Simulation summary

Within HSE, the (1 0 0) surface of CaLu2O4 in No. 62 (Ca-terminated, with O beneath, from the bulk band edges) is found to have an electron affinity (EA) of -0.08 eV.

The (111) surface of Na2MgCl4 in Pbam (ending in 2 Cl over Na, from the bulk band edges) was studied in HSE, where its electron affinity (EA) equals 1.67 eV.